DFT results

HSE06//r²SCAN+rVV10 predicts that the reaction O(surface) + Br2(g) → 2 Br(surface) + 1/2 O2(g) on initially clean a-Al<sub>2</sub>O<sub>3</sub> after O → 2 Br exchange at 0.9 O sites per nm² (1.11 nm² surface cell) (remark: not checked against measurements; a rebuilt layer, which a real surface needn't reach; one patch of a glass that a learned potential made) has a mean reaction energy between zero coverage and this coverage of -0.35 eV.
RPA@PBEsol//r²SCAN+rVV10 gives the reaction HCl(g) → HCl(surface, split or whole) on α-quartz SiO2(10-10) with 7.6 vicinal silanols per nm², after adsorbing 0.8 HCl per nm² (1.31 nm² surface cell) (remark: not checked against measurements) a mean reaction energy between zero coverage and this coverage of -0.21 eV.
rev-vdW-DF2//r²SCAN+rVV10 gives the reaction 1/2 O2(g) → O(surface) on O/H:Ge(100)-(2×1) (one H on every dimer atom, 0.8 O nm⁻²) (1.28 nm² surface cell) (remark: r2SCAN+rVV10 missed its lab check on metals) a mean reaction energy between zero coverage and this coverage of -2.44 eV.
r²SCAN+rVV10 gives the reaction 1/2 Cl2(g) → Cl(surface) on tungsten (110) surface with a half-monolayer (2×1) oxygen overlayer in threefold hollow sites, after adsorption of 7.1 chlorine atoms per square nanometer (1.13 nm² surface cell) (remark: this method missed its lab check; a rebuilt layer, which a real surface needn't reach) a mean reaction energy between zero coverage and this coverage of -2.19 eV and a mean ΔE<sub>rxn</sub> from 3.5 nm⁻² up to this coverage of -1.72 eV.
rev-vdW-DF2//r²SCAN+rVV10 gives the reaction 1/2 S2(g) → S(surface) on ZrN (100) surface, bare before adsorption, with 4.8 × 10¹⁴ S atoms/cm² adsorbed (0.84 nm² surface cell) (remark: not checked against measurements; a rebuilt layer, which a real surface needn't reach) a mean reaction energy between zero coverage and this coverage of -2.10 eV and a mean ΔE<sub>rxn</sub> from 2.4 nm⁻² up to this coverage of -2.03 eV.
rev-vdW-DF2//r²SCAN+rVV10 predicts that the reaction HF(g) → HF(surface, split or whole) on rutile GeO<sub>2</sub>(110) pre-fluorinated to 5.6 terminal and 5.6 bridging F per nm², with 1.9 HF per nm² subsequently adsorbed (1.07 nm² surface cell) (remark: not checked against measurements; sensitive to the slab's thickness) has a mean reaction energy between zero coverage and this coverage of -0.31 eV and a mean ΔE<sub>rxn</sub> from 0.9 nm⁻² up to this coverage of -0.36 eV.
rev-vdW-DF2//r²SCAN+rVV10 gives the reaction I(g) → I(surface) on I-covered Si(100) at 6.8 I atoms/nm², starting from the clean p(2×2) buckled-dimer surface (1.18 nm² surface cell) (remark: r2SCAN+rVV10 missed its lab check on metals) a mean reaction energy between zero coverage and this coverage of -2.87 eV.
RPBE//r²SCAN+rVV10 predicts that the reaction 1/2 S2(g) → S(surface) on S-covered (3.8 per nm²) rearranged C54-TiSi<sub>2</sub>(001), starting from the bare surface (1.57 nm² surface cell) (remark: not checked against measurements; a rebuilt layer, which a real surface needn't reach) has a mean reaction energy between zero coverage and this coverage of -2.27 eV and a mean ΔE<sub>rxn</sub> from 0.6 nm⁻² up to this coverage of -2.25 eV.